According to PBEsol, TaCo2NiSi5 in P3m1 has a minimum optical phonon frequency ω_min at the Γ point (imaginary modes negative) of 83.67 cm-1.
According to PBEsol, Cd₂Na₂Rb₂TeSe₃ in Pm, monoclinic has a ρ of 4.348 g/cm3, a mean nearest-neighbour (NN) spacing of 2.933 Å, an a of 6.543 Å, a lattice parameter b of 6.494 Å, a c of 7.941 Å and an angle β between the conventional lattice vectors a and c of 114.1 °.
According to HSE06, the (010) surface plane of GaCrAg₂F₈ in Cmmm, orthorhombic (t_film = 11.4 Å) has a maximum spin magnetic moment on a single atom of 2.570 μ_B.
At the PBEsol level, the (100) surface of LaRhGeO in P4/nmm (10.3 Å film) shows a surface energy σ of 1.40 J m-2.
At the PBEsol level, the (10-10) surface of HfTiGe in P-62m (12.1 Å film) shows a surface energy σ of 2.46 J m-2.
At the DD-r²SCANH level, As substituting for S (site 4 of 4) in RbIn5S8 in C2/m (1 in 16) (remark: doubtful) shows a calculated largest gap near E_F of 1.336 eV.
According to mBEEF, a gold-for-zinc substitution in ZnHg₂MgTe₄ in P3m1, trigonal (on 1 of 4 sublattice sites) has a calculated largest gap near E_F of 0.216 eV and a calculated HOMO-LUMO gap of 0.000 eV.
According to rVV10, As substituting for N in La6Sn2NO in Fm-3m (1 in 4) has an electronic density of states near the Fermi level (within about 0.4 eV) of 0.845 states/eV per atom.
At the DD-r²SCANH level, Cs₄HClBr₂ in P2/m, monoclinic shows a calculated largest gap near E_F of 6.024 eV and a calculated HOMO-LUMO gap of 6.024 eV.
At the BEEF-vdW level, the (101̄0) surface plane of Sn₆CuAu₃Pd₂ in P3̄m1, trigonal (t_film = 10.9 Å) shows a calculated VBM–CBM gap of 0.00 eV.
According to r²SCAN+SOC, Cs₂TeCl₄Br₂ in I4/mmm, tetragonal has a mean atomic volume of 34.5 Å^3/atom.
At the r2SCAN level, InCdLiSe₃ in P1, triclinic shows a mean atomic volume of 27.1 Å^3/atom.
According to PBEsol, a potassium-for-barium substitution (13-fold site) in GaBa₅Si₂ in Fmmm, orthorhombic (on 1 of 20 sublattice sites) has an energy of substitution of 0.86 eV.
At the HSE06 level, a neutral interstitial nitrogen atom in AuPtCa₂ in Fm3̄m, cubic (cell size N_atoms = 32) shows an electronic density of states near the Fermi level (within about 0.4 eV) of 0.330 states/eV per atom.
At the sX-LDA level, MgHgI2 in R-3m shows a calculated direct gap E_g,dir of 3.022 eV.
At the SevenNet-0 (machine-learned potential) level, the (010) surface plane of NiHfP in Pnma, orthorhombic (t_film = 7.3 Å) shows a surface energy σ of 1.55 J m-2.
According to LDA, a freestanding sheet of Sb₂SSeTe in Cm, monoclinic (1 ML) (remark: doubtful: it includes the strain energy of another functional's geometry) has a formation energy from the elements of -0.14 eV atom⁻¹.
At the BLYP level, the (101) surface plane of Al₄PtGe in P4/mmm, tetragonal (t_film = 13.8 Å) shows an electronic density of states near the Fermi level (within about 0.2 eV) of 0.222 states/eV per atom.
At the HISS level, AlPd₇Ge₂ in I4/mmm, tetragonal shows a calculated VBM–CBM gap of 0.00 eV.
At the r2SCAN level, TiNb2N3 in P-6m2 shows a formation energy from the elements of -1.53 eV atom⁻¹.
At the rVV10 level, a sheet of Eu3Bi2S4F4 in I4/mmm (2 layers) shows a cleavage energy E_cl of 0.76 J m-2.
According to r2SCAN, neutral selenium on the sulfur site in SnSSe in C2, monoclinic (36-atom supercell, elemental reference states) (remark: doubtful: it includes the strain energy of another functional's geometry) has a formation enthalpy of 0.10 eV.
According to r²SCAN+SOC, Ga₄Al₄Ti₄CdLi₃ in Fmm2, orthorhombic (remark: doubtful: it includes the strain energy of another functional's geometry) has a formation energy referenced to the Pmm2 phases of CdTiAlGa and LiTiAlGa of 9.118 meV/atom.
According to LDA, a nickel-for-copper substitution in In₄CuAg in Fmmm, orthorhombic (on 1 of 4 sublattice sites) has an electronic density of states near the Fermi level (within about 0.4 eV) of 0.392 states/eV per atom.